Simulation summary

Calculations on YCu₃O₃ in No. 167 with DFT (r2SCAN) yield an enthalpy of formation of -1.60 eV per atom.

With DFT (r2SCAN), we obtain for Pb₇C₂ in No. 12 an enthalpy of formation of 0.03 eV per atom.

With DFT (r2SCAN), we obtain for ScW₂N₅ in No. 147 an enthalpy of formation of -0.81 eV per atom.

With r2SCAN+rVV10, we obtain for Sr₃SnN in No. 221 an enthalpy of formation of -0.82 eV per atom.